Calculated properties

LAK on r2SCAN geometries run on underdense amorphous InGaZnO4 of density 4.75 g/cm³, O atom (bonded to 1 Ga and 2 Zn; 3.75 Å from the defect) at an O vacancy (charge +2; the missing O was bonded to 1 In, 1 Ga and 1 Zn; nearest metals In at 2.3 Å, Zn at 2.4 Å, Ga at 2.7 Å, Zn at 2.9 Å and Zn at 3.5 Å) (remark: such values missed their lab check; a learned potential made the glass; includes a lasting rearrangement of the glass) finished: quadrupole coupling C_Q of ¹⁷O = 4.40 MHz
LAK on r2SCAN geometries run on amorphous In-Ga-Zn oxide (In:Ga:Zn = 1:3:2), O atom (neighbours Ga at 1.83 Å (which has 4 O), Ga at 1.87 Å (4 O), Zn at 1.97 Å (4 O); 2.55 Å from the defect) at an O vacancy holding one H (charge +1; as H on metal; the missing O was bonded to 3 Ga and 1 Zn; nearest metals Ga at 1.8 Å, Ga at 2.2 Å, Ga at 2.3 Å, Zn at 2.3 Å and Ga at 2.9 Å) (remark: such values missed their lab check; a learned potential made the glass) finished: quadrupole coupling C_Q of ¹⁷O = 4.87 MHz, field-gradient asymmetry η = 0.27